{"compound": "Mg2ZnCdSe4", "space_group": "Cm", "method": "r2SCAN+D3(BJ)-ATM", "mean electronic relative permittivity": 5.203, "long-wavelength refractive index (mean over directions)": 2.281}
{"compound": "WMo2", "space_group": "Fmmm", "method": "GGA-PBEsol", "formation energy [eV per atom]": 0.00}